Calculated properties

Calculations on the reaction Ir(cyclo[CCH2CH2CHCHCH2CH2CH])(MeCp)* → Ir(MeCp)* + cyclo[CCH2CH2CHCHCH2CH2CH]* on Ir(111) precovered with 3.7 N per nm² (1.61 nm² cell) with harmonic transition-state theory on optB88-vdW//rev-vdW-DF2 (remark: the same calculation in rev-vdW-DF2 missed its lab check on clean surfaces' barriers; an adsorbate's ring lies on the surface, and has nearly left its metal; DFT didn't follow the whole path) yield a log10 of the forward rate constant in s⁻¹ at 200 °C of -5.4, a log10 of the forward rate constant in s⁻¹ at 300 °C of -2.0 and a log10 of the forward rate constant in s⁻¹ at 400 °C of 0.3.

Calculations on the reaction Rh(EtCp)(chd)* → Rh(chd)* + (EtCp)* on Rh(111) precovered with 7.6 O per nm² (1.57 nm² cell, chd: 1,3-cyclohexadiene) with harmonic transition-state theory on RPBE//rev-vdW-DF2 (remark: the layer rearranges into a lower form than its reference; includes a transfer of charge that depends on the cell, and is probably overstated; the layer has a lower arrangement that the search missed; counts from the reactant's rearranged layer; the top may be too high, as its layer is in a higher form than the reactant's; the search may have missed a lower arrangement of the layer; DFT didn't follow the whole path; may be too fast, as any rise to the separated fragments isn't counted) yield a log10 of the forward rate constant in s⁻¹ at 200 °C of -11.9, a log10 of the forward rate constant in s⁻¹ at 300 °C of -7.8 and a log10 of the forward rate constant in s⁻¹ at 400 °C of -5.0.

With harmonic transition-state theory on r2SCAN+rVV10//rev-vdW-DF2, we obtain for the surface reaction Mo(cyclo[C(CH2CH2)CHCHCHCH])_ads → Mo_ads + cyclo[C(CH2CH2)CHCHCHCH]_ads on Mo(110) (remark: the same calculation in rev-vdW-DF2 missed its lab check on barriers; an adsorbate's ring lies on the surface, and has nearly left its metal; the barrier may be far too high, as the path may not begin at the reactant's lowest pose) a log10 of the forward rate constant in s⁻¹ at 200 °C of 6.7, a log10 of the forward rate constant in s⁻¹ at 300 °C of 7.8 and a log10 of the forward rate constant in s⁻¹ at 400 °C of 8.5.

Calculations on *H2O → *OH + *H on Ru(0001) predosed with chlorine to 6.9 atoms nm⁻² (1.02 nm² cell) with harmonic transition-state theory on r2SCAN+rVV10//rev-vdW-DF2 (remark: the same calculation in rev-vdW-DF2 missed its lab check on clean surfaces' barriers) yield a log10 of the forward rate constant in s⁻¹ at 200 °C of 0.5, a log10 of the forward rate constant in s⁻¹ at 300 °C of 2.8, a log10 of the forward rate constant in s⁻¹ at 400 °C of 4.4, a log10 of the reverse rate constant in s⁻¹ at 300 °C, per site at unit coverages of 7.4 and a common logarithm of the reaction probability per surface collision from the gas phase at 300 °C, layer blocking not included of -6.7.